DFT results

Q: What does PBE give for KNaGeAs2 (space group Ima2)?
A: The formation energy from the elements is -0.33 eV atom⁻¹.

Q: What does MACE-MPA-0 (machine-learned potential) give for Co4Ni4Ge3Si5 (space group Pm)?
A: The formation energy from the elements is -0.43 eV atom⁻¹.

Q: What does PW91 give for BiSbSe3 (space group R3m) (R3m order with 50% unlike pairs) (remark: doubtful: it includes the strain energy of another functional's geometry)?
A: The formation energy from the elements is -0.31 eV atom⁻¹.

In experiments on Co2P (Pnma), the formation enthalpy is -44.8 kcal/mol (298 K).
Q: What does PBE give for Co2P (space group Fm-3m)?
A: The formation energy from the elements is -0.58 eV atom⁻¹.

Q: What does PBE+D4 give for CsCu3S2 (space group C2/m) (remark: doubtful: it includes the strain energy of another functional's geometry)?
A: The formation energy from the elements is -0.48 eV atom⁻¹.

Task: estimate the r²SCAN result for B2PN (space group P-4m2).
Answer: formation energy from the elements -0.33 eV atom⁻¹

Q: What does PET-OMat-S (machine-learned potential) give for Al2AsP (space group P3m1) (P3m1 ordering, 17% unlike pairs)?
A: The formation energy from the elements is -0.55 eV atom⁻¹.

Q: What does PBEsol give for Cd2HgSeTe2 (space group P3m1)?
A: The formation energy from the elements is -0.33 eV atom⁻¹.

In the lab, BaTiO3 (P4mm) shows a formation enthalpy of -1659.8 kJ/mol (298 K).
Q: What does MACE-MPA-0+D3(BJ) (machine-learned potential) give for cubic BaTiO3 (space group Pm-3m)?
A: The formation energy from the elements is -3.31 eV atom⁻¹.

Task: estimate the PBEsol result for GaNbO4 (space group P21/c).
Answer: formation energy from the elements -2.25 eV atom⁻¹

Task: estimate the PBE+U result for Li2Ag2VO4 (space group Amm2).
Answer: formation energy from the elements -1.63 eV atom⁻¹

Task: estimate the PET-OMat-S (machine-learned potential) result for VSi4C4Sn (space group P3m1).
Answer: formation energy from the elements 0.29 eV atom⁻¹